Rh in Fm-3m, neutral N_i center, 27-atom simulation cell, with respect to the elemental phases | r2SCAN | formation energy: 1.8 eV
Pt2SnTe6 in P-3m1, neutral Pt_Te center (site 2 of 3), 36-atom simulation cell, with respect to the elemental phases | PBE | formation energy: 0.5 eV